Calculated properties

With DFT (r2SCAN), we obtain for La₂Fe₂C₂N (C2/m) a resistivity times mean free path along worst axis of 69.5 ×10⁻¹⁶ Ω m².

Calculations on SrNi₄GeP₂ (P4/mmm) with DFT (r2SCAN) yield a resistivity times mean free path along worst axis of 34.3 ×10⁻¹⁶ Ω m².